Compound & System & Method & Remark & Back-bond scission count per cell \\
\hline
(10$\bar{1}$0) face of beta-Si$_3$N$_4$, initially pristine, after hydrogen adsorption to a coverage of 1.5 atoms per nm² & A = 1.32 nm² per surface cell & r²SCAN+rVV10 & - & 0 \\
Si(111)-F surface with 1.7 nm⁻² of additional adsorbed F on top of one F per top Si atom & A = 1.15 nm² per surface cell & r²SCAN+rVV10 & a rebuilt layer, which a real surface needn't reach & 2 \\